DFT results

With PBEsol on r²SCAN+rVV10 geometries, we obtain for a shorted capacitor of wurtzite ZnO (0001) between Pd(111) electrodes (8 cation planes thick, fcc Pd strained to fit the film, abrupt single-domain model) (remark: not checked against measurements; sensitive to spin; a band edge is near the Fermi level in r2SCAN+rVV10, so carriers may spill into the film) an out-of-plane electric field E_film (negative if opposed to the polarization P) of 0.8 MV/cm.
With r²SCAN+rVV10, we obtain for initially unpassivated InP(110) with chlorine adsorbed to an areal density of 10.9 atoms/nm² (simulation cell with a 1.47 nm² cross-section parallel to the surface) (remark: a rebuilt layer, which a real surface needn't reach) an initial mean Bader charge of surface In later bonded to 1 added Cl of 0.93 e, an avg. Bader partial charge, surface In carrying 1 added Cl, after modification of 1.06 e, an avg. In-P back bond length, surface before modification, intact bonds, surface In with 1 added Cl of 2.563 angstrom and a mean bond distance from surface In carrying 1 added Cl to its back-bonded P neighbors, intact bonds, after modification of 2.530 angstrom.
With rev-vdW-DF2, we obtain for the band of the antisymmetric Si-O stretch of O bonded to two Si (the higher in wavenumber of 2 such; one mode per cell) at the reacting site after the step O-H* + O-SiMe2(NMe2)* → (O)2SiMe2* + HNMe2 (earlier: SiMe2(NMe2)2 binds at O-H and loses NMe2 as HNMe2) on a-SiO₂ with 4.1 surface OH sites per nm² (cell covering 1.5 square nanometres) (remark: such values missed their lab check in r2SCAN+rVV10; one small patch, and a learned potential made the glass; the product may have lower forms) a vibrational frequency in the harmonic approximation of 1007 cm⁻¹.
Calculations on MoO2Cl2 adsorbed on a full inhibitor layer of acetylacetone (enol) (bound by Hacac + NH2* → C5H7O2* + NH3; 3.4 per nm²), less one molecule per cell, on a-Si₃N₄ with 4.3 NH₂/nm² and 4.3 NH/nm² (cell footprint 1.16 nm²) with transition-state theory on HSE06-D3(BJ)//r²SCAN+rVV10 (remark: not checked against measurements; one patch of a glass that a learned potential made; the slab has a lower form; with estimated vibrations) yield an activation energy for molecular desorption from the Arrhenius equation at 400 °C of 0.94 eV, a log10 of the rate coefficient for molecular desorption in s⁻¹ at 250 °C of 9.3, a log10 of the rate coefficient for molecular desorption in s⁻¹ at 400 °C of 11.4 and a log10 of the rate coefficient for molecular desorption in s⁻¹ at 550 °C of 12.6.
Calculations on interstitial O in a-InGaZnO₄ at a reduced density of 4.75 g/cm³ (at a site where it rests at charge 0 as a peroxide ion, with O bonded to Zn at 1.96 Å, Ga at 2.13 Å, and O bonded to Zn at 2.02 Å, In at 2.16 Å, Fermi level at the conduction band minimum, against ½O2) with HSE06 hybrid DFT (remark: a learned potential made the glass; not checked against measurements, and a related check on crystals missed; one site in one model) yield a charged-state formation energy (q = 0) of 0.89 eV and a charged-state formation energy (q = -2) of -1.02 eV.
Calculations on the jump of one host Au atom into a neighboring Au vacancy in AuAl (space group P21/m) (2.93 Å jump with fractional vector -0.38, -0.5, -0.01, from the 2e Au site whose nearest neighbor is Al at 2.59 Å to an equivalent one, cell with β = 92°) with PBEsol + a wind-force scattering model (remark: the same calculation in r2SCAN missed its lab check) yield a wind effective charge–resistivity product K for current along the hop direction (negative if the atom is pushed with the electrons) of -205 μΩ cm.
With r2SCAN meta-GGA, we obtain for interstitial carbon in cubic strontium titanium oxide (remark: the perfect host is probably unstable at 0 K; the spin is unsure; a lower state may be missing) a number of unpaired electrons in the +4 charge state of 0.0, a number of unpaired electrons in the 0 charge state of 0.0, a number of unpaired electrons in the -1 charge state of 1 and a number of unpaired electrons in the -2 charge state of 0.0.
With rev-vdW-DF2, we obtain for substitutional W at the Mo site 2.4 Å below the Si-terminated Mo₃Si(110) surface a W z-coordinate relative to the top atoms of the clean slab (positive towards vacuum) of -2.37 angstrom, an off-site relaxation distance of tungsten of 0.01 angstrom, a nearest W–Mo separation of 2.50 angstrom, a nearest W–Si separation of 2.55 angstrom, an AIM atomic charge q_W of 0.09 e and a largest atomic displacement in the host lattice of 0.03 angstrom.
With ωB97M-V//ωB97X-D3(BJ), we obtain for the insertion channel of the gas-phase SiH₂ + SiH(CH₃)₃ reaction leading to CH₃SiH₂SiH(CH₃)CH₃ (remark: this method missed its lab check on activation energies) an enthalpy of activation at 298 K (singlet pathway, from separated reactants) of 43.6 kJ/mol.
Calculations on the reaction Cl(g) + H* → HCl(g) (abstraction by a radical) at a surface Ge atom next to Ge on H-terminated Si(001)-(2×1) (cell cross-section 2.36 nm² parallel to the surface) with HSE06-D3(BJ)//r²SCAN+rVV10 with a ωB97M-V cluster correction (remark: r2SCAN+rVV10 missed its lab check on barriers; no saddle was found) yield a ΔE‡_overall, largest rise from any state to a subsequent one, desorption step included of 0.19 eV.
With r²SCAN+rVV10, we obtain for the reaction [C4H7O]* + Ru(dmbd)(CO)3 → [C4H7O]Ru(dmbd)(CO)2* + CO (Ru(dmbd)(CO)3 = tricarbonyl(2,3-dimethylbutadiene)ruthenium) at a full inhibitor layer of butanal (bound by butanal → C4H7O* + ½ H2; 5.6 per nm²) on clean (100) surface of TiN (cell footprint 1.78 nm²) (remark: not checked against measurements; a spectator ligand has slipped on or left its metal) a transition-state energy relative to the separated reactants of 2.44 eV, a barrier height measured from the adsorbed state of 3.05 eV, an energy of the adsorbed products relative to the separated reactants of 2.45 eV and an overall energy change of reaction from isolated reactants to isolated products of 2.46 eV.
With CCSD(T)//PBE0-D3(BJ), we obtain for the gas-phase reaction SiHMe3 + H2O → SiHMe2(OH) + CH4 (remark: not checked against measurements; the barrier from the reactants' complex may be much higher) an apparent enthalpy barrier of the single step at 298 K, relative to infinitely separated reactants of 197.7 kJ/mol.